First-principles data

Calculations on C adlayer on the Ru(0001) surface (1.02 nm² surface supercell) with rev-vdW-DF2 yield a mean formation energy per adsorbate (13.8 per nm², against CH4(g) and H2(g)) of 2.42 eV and a mean formation energy per adsorbate (15.7 per nm², against CH4(g) and H2(g)) of 2.65 eV.
Calculations on a single gas-phase pair of neutral Mo and Tl atoms (lowest electronic state found, head-on collision, vs. center-of-mass energy) with scalar-relativistic CCSD(T) (remark: not checked against measurements; lacks spin-orbit coupling, which matters here) yield a distance of closest approach (at 1 eV) of 2.251 Å, a distance of closest approach (at 3 eV) of 2.086 Å, a distance of closest approach (at 10 eV) of 1.829 Å, a distance of closest approach (at 30 eV) of 1.561 Å and a distance of closest approach (at 100 eV) of 1.250 Å.
With RPBE, we obtain for an ordered alloy with silicon at a site fraction x = 1/8 on the aluminum sublattice of aluminum nitride [P63mc, No. 186] (wurtzite phase, neutral Al7SiN8 cell with P3m1 symmetry, sheared on the (10-10) plane in the [-12-10] direction, all other stresses relaxed to zero) a true shear stress (at 1.4% shear strain) of 1.47 GPa, a true shear stress (at 3.5% shear strain) of 3.63 GPa, a true shear stress (at 7% shear strain) of 6.96 GPa, a true shear stress (at 10.5% shear strain) of 9.82 GPa, a true shear stress (at 14% shear strain) of 12.3 GPa and a true shear stress (at 17.5% shear strain) of 14.4 GPa.
With DFT (PBEsol), we obtain for polar o-HfO2 with 3.12% of the cations replaced by Ca and 1.56% of the O sites left vacant as compensation (film orientation (111), biaxial strain -1%, alloy model: one Hf31CaO63 SQS, domain state: single, tensor axes: 1 = long axis, 3 = P direction from the fluorite reference) (remark: not checked against measurements) an elastic constant C11 of 399 GPa, an elastic constant C22 of 389 GPa, an elastic constant C33 of 383 GPa, an elastic constant C23 of 133 GPa, an elastic constant C13 of 129 GPa and an elastic constant C12 of 162 GPa.
With RPBE//r2SCAN+rVV10, we obtain for the reaction O-SiH(NMe2)2* → O-SiH(NMeCH2)* + HNMe2 (hydrogen transfer between ligands; following O-H* + SiH(NMe2)3 → O-SiH(NMe2)2* + HNMe2; the grafted Si is bonded to one O of the surface) on amorphous SiO2 with 4.1×10¹⁴ OH/cm² (surface cell area 1.45 nm²) (remark: not checked against measurements; one patch of a glass that a learned potential made; other bonds change too) a reaction energy (to the separated products) of 2.11 eV, a reaction energy (to the adsorbed products, before desorption) of 1.47 eV and a desorption energy of the gaseous product of 0.63 eV.
With HSE06 on r2SCAN geometries, we obtain for Sn substituting for Al at an intrinsic stacking fault (ISF) on (111) in aluminum arsenide [F-43m, No. 216] (defect charge of +1) (remark: not checked against measurements) a segregation energy (on the site nearest the fault plane, negative if bound, from the side of the polar fault on which the guest's energy is lower) of 0.024 eV and a segregation energy (on the lowest site near the fault, negative if bound, from the side of the polar fault on which the guest's energy is lower) of 0.014 eV.
With ωB97M-V//r2SCAN+rVV10, we obtain for the reaction Al* + 3 F* + 3 HNMe2(g) → Al vacancy + Al(NMe2)3(g) + 3 HF(g) at a top Al atom (originally bonded to 2 O and 2 F) on amorphous Al2O3 (7.2 F nm⁻²) (surface unit cell of 1.11 nm²) (remark: r2SCAN+rVV10 missed its lab check on which materials etch; one patch of a glass that a learned potential made; the surface is metastable, as it has a lower form) an overall reaction energy per atom removed of 6.24 eV.
Calculations on off-center F on the Ta site in tantalum disilicide [P6222, No. 180] with RPBE + defect scattering theory (remark: not checked against measurements) yield a residual resistivity in the dilute limit (averaged over directions) of 77.1 μΩ cm per at.%.
With r2SCAN+SOC, we obtain for AlTaNi2 [Fm-3m, No. 225] (relaxed using the r2SCAN functional) (remark: the lattice has imaginary phonons at 295 K in one or more functionals) a product ρλ of resistivity and mean free path (constant mean free path) of 12.0 ×10⁻¹⁶ Ω m².
Calculations on GaN in the sodium chloride structure with Be occupying 8.33% of the cation positions and O occupying 8.33% of the anion positions (fully relaxed, single Ga44Be4N44O4 SQS) with r2SCAN+rVV10 (remark: this method missed its lab check) yield an energy relative to the wurtzite phase of 833.0 meV per formula unit.
Calculations on a single gas-phase pair of neutral Li and Ca atoms (zero of energy at infinitely separated atoms, lowest electronic state obtained) with scalar-relativistic PBE0 (remark: not checked against measurements) yield an interaction energy (0.07 Å apart) of 7771.2 eV, an interaction energy (0.1 Å apart) of 4623.5 eV, an interaction energy (0.125 Å apart) of 3267.8 eV, an interaction energy (0.15 Å apart) of 2433.7 eV, an interaction energy (0.2 Å apart) of 1493.4 eV and an interaction energy (0.25 Å apart) of 984.5 eV.
Calculations on a Be substitutional (Be_C) in carbon [Fd-3m, No. 227] (q = -2, without phonon-carrier scattering) with r2SCAN + T-matrix and Boltzmann transport (remark: this method missed its lab check on dopants that give free carriers) yield a lattice thermal conductivity at 300 K (1e17 defects/cm³) of 2340 W/(m K), a lattice thermal conductivity at 300 K (1e18 defects/cm³) of 2310 W/(m K), a lattice thermal conductivity at 300 K (1e19 defects/cm³) of 2090 W/(m K), a lattice thermal conductivity at 300 K (1e20 defects/cm³) of 1340 W/(m K) and a lattice thermal conductivity at 300 K (1e21 defects/cm³) of 602 W/(m K).
Calculations on migration of the Ir vacancy in iridium (path: a nearest-neighbour hop) with DFT (PBEsol) yield a migration barrier of 2.78 eV.
Calculations on an O atom (bonded to 2 Ga and 1 Zn; 3.24 Å from the defect) at an O vacancy (charge +2; the missing O was bonded to 2 Ga and 1 Zn; nearest metals Zn at 1.9 Å, Ga at 2.2 Å, Zn at 2.5 Å, Zn at 2.6 Å and Ga at 2.9 Å) in amorphous multicomponent oxide with In, Ga and Zn cations in a mole ratio of 1:1:2 with DFT (r2SCAN) (remark: not checked against measurements; a learned potential made the glass; includes a lasting rearrangement of the glass; without the cell's charged background, about 0.2 eV higher per unit of positive charge; with the core hole its sign may differ) yield an initial-state O 1s binding-energy shift (relative to its element's mean in the defect-free film) of 0.07 eV and an initial-state O 1s binding-energy shift (relative to the same atom without the defect) of 0.31 eV.
Calculations on cubic Laves phase Os2La (relaxed using the r2SCAN functional) with hybrid DFT (HSE06) yield a ballistic conductance per area (across the (001) plane) of 0.631 ×10¹⁵ S/m², a ballistic conductance per area (across the (110) plane) of 0.638 ×10¹⁵ S/m² and a ballistic conductance per area (across the (111) plane) of 0.649 ×10¹⁵ S/m².
Calculations on an O atom (bonded to 1 In and 3 Zn; 3.36 Å from the defect) at interstitial H (charge -1; as H on metal; nearest metals Zn at 1.6 Å, Zn at 1.8 Å, Zn at 2.3 Å, Zn at 3.1 Å and In at 3.3 Å) in amorphous indium-zinc oxide (1:2 In:Zn) with DFT (r2SCAN) (remark: not checked against measurements; a learned potential made the glass; usually not the lowest form at this charge; includes a lasting rearrangement of the glass; without the cell's charged background, about 0.2 eV higher per unit of positive charge; with the core hole its sign may differ) yield an initial-state O 1s binding-energy shift (relative to its element's mean in the defect-free film) of -0.06 eV and an initial-state O 1s binding-energy shift (relative to the same atom without the defect) of -0.08 eV.
With HSE06 ΔSCF, we obtain for a Si atom (bonded to 4 O at 1.60 to 1.63 Å; 2.4 Å into the amorphous SiO2 from the SiO2/HfO2 interface nearest the channel's upper face) in a stack of HfO2/SiO2/Si(001) stack with Al doping in the dielectric (remark: atoms' shifts narrowly missed their lab check; one small model of the interface; the frozen core made Si's shifts 12% too large in test molecules; includes this model's interface dipole) a core-level Si 2p binding-energy shift (relative to the mean line inside the Si) of 3.50 eV.
Calculations on LaIrIn5 [P4/mmm] (r2SCAN structure) with hybrid DFT (HSE06) yield a mean Fermi velocity of 9.40 ×10⁵ m/s.
Calculations on gaseous CF3CO (name: trifluoroacetyl radical) with ωB97M-V//ωB97X-D3(BJ) yield an adiabatic ionization energy of 8.55 eV and an adiabatic electron affinity of 1.60 eV.
Calculations on In incorporated on the Y sublattice (In_Y) in rhombohedral yttrium oxyfluoride [R-3m, No. 166] (dopant-favourable growth limit, (Δμ_In, Δμ_Y) = (-0.02, -5.3) eV with respect to the elements) with r2SCAN with HSE06 band edges (remark: not checked against measurements) yield a formation energy with Fermi level at valence band top (charge 0) of 0.80 eV, a formation energy with Fermi level at valence band top (charge -1) of 5.87 eV, a formation energy with Fermi level at valence band top (charge -2) of 10.81 eV and a formation energy with Fermi level in mid gap of 0.80 eV.
With DFT (r2SCAN), we obtain for an In atom (neighbours O at 2.07, 2.07, 2.16, 2.29 and 2.29 Å; nearest metal Ga at 3.01 Å; 2.13 Å from the defect) at an O vacancy (charge +1; the missing O was bonded to 2 In and 1 Ga; nearest metals Ga at 1.8 Å, In at 2.1 Å, In at 2.7 Å, In at 2.9 Å and In at 3.7 Å) in amorphous In-Ga oxide (In:Ga = 3:1) (remark: a learned potential made the glass; this form is never the stable one in HSE06) a net s spin on the atom (in its PAW sphere) of 0.011 electrons, a net p spin on the atom (in its PAW sphere) of 0.016 electrons and a net d spin on the atom (in its PAW sphere) of 0.013 electrons.
Calculations on a (001) superlattice of rutile TiO2 and GeO2 (2 and 2 cation planes in turn, stress-free) with HSE06 on r2SCAN+rVV10 geometries (remark: not checked against measurements) yield an energy relative to 0.5 rutile TiO2 + 0.5 rutile GeO2 of 124.7 meV per formula unit.
Calculations on an O atom (bonded to C and Hf; one of 4 alike) of gaseous tetraisopropoxohafnium (Hf(OiPr)4) (gas phase, single molecule) with r2SCAN ΔSCF on r2SCAN+rVV10 geometries (remark: its lab check passed, but lacked some of these elements) yield a core-level O 1s binding energy (from the vacuum level, calibrated to one measured line) of 536.40 eV, a core-level O 1s binding-energy shift (relative to O bonded to 2 H in gaseous H2O) of -3.50 eV, an initial-state part of the O 1s shift (relative to O bonded to 2 H in gaseous H2O) of -0.90 eV and a final-state (screening) part of the O 1s shift (relative to O bonded to 2 H in gaseous H2O) of -2.60 eV.
With r2SCAN+rVV10, we obtain for atomic O adsorbed on hydroxylated β-Ga2O3(010), with 5.8 terminal OH and 5.8 bridging OH per nm² (coverage of 0.73 × 10¹⁴ cm⁻²) (remark: at best metastable, as a reacted form is lower in r2SCAN+rVV10; a bond of the surface opens) a deformation energy of the surface of 3.39 eV, an interaction energy of the deformed adsorbate and surface of -5.13 eV, a nonlocal dispersion term of the adsorption energy of -0.11 eV, a zero-point energy change on adsorption of 0.10 eV and a highest harmonic wavenumber of the adsorbate of 906 cm-1.